{"formula": "an N vacancy with added Cl near the interface of Si3N4 on the polar faces of Al0.25Ga0.75N", "case": "1.2 Å into the amorphous Si3N4 from interface 1, the metal face, (0001), of Al0.25Ga0.75N against Si3N4", "xc": "HISS", "remark": "one site in one model; includes a wider rearrangement of the stack; the same calculation in HSE06 missed its lab check", "transition level above valence band of Al0.25Ga0.75N (+2/0) [eV]": 3.57}
{"formula": "amorphous In-Zn-O with In:Zn = 2:1", "case": "O atom (bonded to 2 In and 2 Zn; 3.03 Å from the defect) at interstitial H (charge -1; as a hydroxyl; nearest metals Zn at 2.4 Å, Zn at 2.7 Å, Zn at 2.7 Å, In at 2.8 Å and In at 2.9 Å)", "xc": "HSE06 on r2SCAN geometries", "remark": "such values missed their lab check; a learned potential made the glass; it may ionize in a larger cell; metals trap two of the electrons, and in HSE06 such forms are almost never as stable as charge +1; includes a lasting rearrangement of the glass", "quadrupole coupling C_Q of ¹⁷O [MHz]": -3.29}
{"formula": "cubic Ni (nickel)", "sg": "No. 225", "case": "P–vacancy complex, FM, P with 12 Ni neighbors, vacancy formation energy included, P chemical potential from PH3/H2", "xc": "RPBE", "remark": "not checked against measurements", "solution energy (without zero-point energy) [eV]": -0.69, "solution energy (with zero-point energy) [eV]": -0.89}
{"formula": "amorphous In-Zn-O with In:Zn = 5:1", "case": "O atom (bonded to 3 In and 1 Zn; 3.78 Å from the defect) at an O vacancy (charge 0; the missing O was bonded to 2 In and 1 Zn; nearest metals In at 1.2 Å, In at 2.1 Å, Zn at 2.2 Å, Zn at 3.1 Å and In at 3.4 Å)", "xc": "LAK on r2SCAN geometries", "remark": "such values missed their lab check; a learned potential made the glass; the sign means little, as η is near 1", "quadrupole coupling C_Q of ¹⁷O [MHz]": -2.71}